DFT results

r2SCAN on r2SCAN+rVV10 geometries gives a surface O atom (bonded to H, and to Cl of the adsorbate; accepting an H bond from O, donating an H bond to O; 1.4 Å above the adsorbate-free surface's top heavy atom) beside reacted ClF3 (split into ClF2HO (with OH from the slab, with no bond to the surface) and F (on Si)) on α-cristobalite SiO2(101) surface with 4.9 single silanol groups per nm² (surface coverage 0.61 nm⁻²) (remark: other products may be lower) a ground-state partial charge on O from Bader analysis of -0.97 e and a Bader charge of O with the core hole (hole charge included) of -0.64 e.